DFT results

MgZr4O8 in R-3m | r²SCAN | average DOS within approximately ±0.4 eV of the Fermi level: 0.262 states/eV per atom
Hf8Al2C3N3 in P-3m1 | PW91 | average DOS within approximately ±0.4 eV of the Fermi level: 0.336 states/eV per atom
Ru3IrO8 in Cmmm, (010) in-plane biaxial strain of +2%, no out-of-plane cell relaxation | WC | average DOS within approximately ±0.4 eV of the Fermi level: 0.580 states/eV per atom
Be12Ta in I4/mmm | RPBE | average DOS within approximately ±0.4 eV of the Fermi level: 0.183 states/eV per atom
AlBSb2 in Amm2 | LDA | average DOS within approximately ±0.4 eV of the Fermi level: 0.366 states/eV per atom
Hf3Nb2S10 in I4/mmm | SCAN | average DOS within approximately ±0.4 eV of the Fermi level: 0.652 states/eV per atom
ZnAl2P2I2 in R3m, at 3 GPa | rVV10 | average DOS within approximately ±0.4 eV of the Fermi level: 0.358 states/eV per atom
ordered Ta0.5Nb0.5ZrO4 in P-4m2, 7.5 GPa | PBEsol (remark: doubtful) | average DOS within approximately ±0.4 eV of the Fermi level: 0.524 states/eV per atom
NiPdRh4S8 in F-43m, 1.5 GPa | PBE | average DOS within approximately ±0.4 eV of the Fermi level: 0.611 states/eV per atom
TiV3O8 in P2/m | rVV10 | average DOS within approximately ±0.4 eV of the Fermi level: 0.483 states/eV per atom | spin polarization P close to the Fermi level: 88.81 % | maximum local spin moment: 0.928 μ_B
CrTiNbN3 in P-3m1, uniaxial ε_[0001] = +3.6%, ε_⊥ = 0 | RPBE | average DOS within approximately ±0.4 eV of the Fermi level: 0.459 states/eV per atom | spin polarization P close to the Fermi level: 6.27 % | maximum local spin moment: 2.462 μ_B
RuCo in R-3m | optB86b-vdW | average DOS within approximately ±0.4 eV of the Fermi level: 1.441 states/eV per atom | maximum local spin moment: 1.262 μ_B
CoNi7Ge4Si4 in Pm, (010)-plane biaxial strain: -2% | PBEsol | average DOS within approximately ±0.4 eV of the Fermi level: 0.299 states/eV per atom | strain energy per atom: 5.050 meV per atom | mean in-plane normal stress in the tension-positive convention: -3.252 GPa
ReTe2 in Pa-3 | rev-vdW-DF2 | average DOS within approximately ±0.4 eV of the Fermi level: 1.024 states/eV per atom | energy difference ΔE with respect to the R3m phase: 35.94 meV per atom
MgRh6P4 in P-6m2, (0001)-plane biaxial strain: +2% | r²SCAN | average DOS within approximately ±0.4 eV of the Fermi level: 0.439 states/eV per atom | mean in-plane normal stress in the tension-positive convention: 5.319 GPa
VO2(B) | AM05 | average DOS within approximately ±0.4 eV of the Fermi level: 0.434 states/eV per atom | spin polarization P close to the Fermi level: 85.58 % | maximum local spin moment: 0.779 μ_B